When ScRhZn3Cd [R3m] is calculated with PBEsol (remark: doubtful: the cell and its end members may not have kept one structure), the mixing enthalpy with respect to F-43m ScRhZn4 and F-43m ScRhCd4 is 38.56 meV atom⁻¹. We ran PET-OMat-S (machine-learned potential) on AgF [P63/mmc] (+1.2% biaxial strain in the (0001) plane) (remark: without LO-TO splitting) and found that its maximum zone-center phonon frequency (no LO-TO splitting) is 289 1/cm.